Calculated properties

[DFT (r2SCAN)] NiGe (#194): unscreened Drude ħω_p = 7.39 eV, lowest of the three principal unscreened plasma energies = 5.82 eV, lowest plasmon energy = 18.62 eV, −ε1/ε2 at 633 nm = 0.11, total solar absorptance of an opaque surface = 34 %, visible light transmittance of a 10 nm film = 27 %
[hybrid DFT (HSE06)] Mn3OF6 (#1): calculated band gap = 1.5 eV
[r2SCAN+U] PdCoAg2F6 (#2): rate of change of the band gap with pressure = -19.1 meV/GPa, calculated slope of Eg versus the natural logarithm of volume = 0.96 eV, calculated hydrostatic deformation potential of the lowest direct gap (dE/d ln V) = 0.97 eV, relative change in magnetic moment per unit volumetric strain, (dM/M)/(dV/V) = -0.02, K = 50.2 GPa
[r2SCAN+SOC] BiSrO2F (#11): valence-band spin-splitting energy = 0.00 meV, α (VB spin splitting) = 0.00 eV Å, conduction-band spin splitting = 0.00 meV, SOC-induced spin-splitting parameter α (conduction band) = 0.00 eV Å